Calculated properties

Crystal; Symmetry; Method; Volume per atom [A^3/atom]
cubic TaMnRu₂; Fm3̄m; DFT-r2SCAN; 15